First-principles data

near-interface V_N in a SiO2/Si3N4 stack, 3.6 Å into the amorphous Si3N4 from interface 2, at a site bonded to 3 Si by HSE06 hybrid DFT (remark: one site in one model; the glass itself may hold the carrier; this method missed its lab check) -> E(-1/-2) − EV, with EV of amorphous Si3N4 3.79 eV, separation between the amorphous Si3N4 conduction-band edge and the -1/-2 trap level, EC − Et 0.66 eV, E(-1/-2) − EV, with EV of amorphous SiO2 6.12 eV, separation between the amorphous SiO2 conduction-band edge and the -1/-2 trap level, EC − Et 1.35 eV